First-principles data

Within r2SCAN shifted to the HSE06 gap, V$_3$SiS$_6$ (P6$_3$/mcm) is found to have a refractive index at long wavelengths of 4.44, an electronic permittivity of 19.7, a refractive index at 589 nm of 4.02, a birefringence at long wavelengths of 0.614, a birefringence at 589 nm of 1.343 and an onset of direct absorption at 1 per μm of 0.89 eV.

Within r2SCAN+rVV10 shifted to the HSE06 gap, C$_{18}$H$_{22}$N$_4$O$_6$ (P$\bar{1}$) is found to have a refractive index at long wavelengths of 1.69, an electronic permittivity of 2.87, a refractive index at 589 nm of 1.72, a birefringence at long wavelengths of 0.326, a birefringence at 589 nm of 0.356 and a Abbe number of 33.